First-principles data

1. B2 NiSi (space group Pm3̄m): DFT-PBEsol intrinsic resistivity at 300 K 19.7 uOhm cm; vs lab value: NiSi (Pnma): resistivity 10.5 μΩ cm (298 K)
2. Hf₂CaS₄ (space group P2/m): r2SCAN+rVV10 volumetric mass density 5.89 g cm⁻³, E_coh 5.93 eV/atom, DOS(EF) 0.314 per eV per atom